First-principles data

Compound	Case	Method	Remark	Result
aminated monoclinic HfO2(001), with 3.8 bridging NH2 and 3.8 bridging OH per nm², then modified (added HCl: 5.7 per nm²)	recoil ejection of Cl from the surface, kick along the outward normal to the Cl atom, which has no covalent bonds to the surface and lies 0.08 Å below the highest atom, 1.06 nm² cell at 0 K	r²SCAN molecular dynamics	not checked against measurements	estimated kinetic energy remaining in the outward motion of Cl once free of the surface, given a recoil of 7.684 eV 1.26 eV
SiH3-SiH3 + F⁻ in water, Si-Si bond cleavage (cluster model of silicon)	plus 6 explicit H2O, etchant conc. 1 M, proceeding associatively	LC-ωPBE-D3(BJ)/SMD//B3LYP-D4	this method missed its lab check; the change with temperature is unreliable; rough, as its top isn't a saddle	log10 of the Eyring rate constant per bond (s⁻¹) at 80 °C and 1 M etchant -3.6
amorphous Ga-Zn oxide (Ga:Zn = 5:1)	O atom (bonded to 2 Ga and 1 Zn; 2.73 Å from the defect) at an O vacancy (charge 0; the missing O was bonded to 2 Ga and 1 Zn; nearest metals Zn at 1.6 Å, Ga at 1.7 Å, Ga at 1.7 Å, Ga at 3.2 Å and Ga at 3.7 Å)	r2SCAN	such values missed their lab check; a learned potential made the glass	C_Q (e²qQ/h) of ¹⁷O 5.31 MHz; quadrupolar asymmetry 0.56
F-doped 2H-MoS2 (P63/mmc) with 2.08% of S sites substituted (7.7×10²⁰ cm⁻³)	bulk van der Waals crystal, ordered neutral dopants, lattice fixed at undoped-host r2SCAN+rVV10 values, m (Cs) site, without spin-orbit coupling	TASK on r²SCAN+rVV10 geometries	not checked against measurements; another form is close in energy, and other methods may prefer it	dopant-induced VB edge shift (host-core reference) -0.014 eV; spectral weight retained by the valence band edge 97 %; F-projected weight of the valence-band edge 0.2 %; valence band edge spin splitting (minority minus majority) 0.021 eV; E_C(doped) − E_C(undoped) with the host cores aligned 0.006 eV; retained spectral weight at the conduction band minimum (CBM) 82 %